First-principles data

r2SCAN gives Cd substituting for In in Rh7In (Fm-3m) (1 in 4) a substitution energy of 0.93 eV.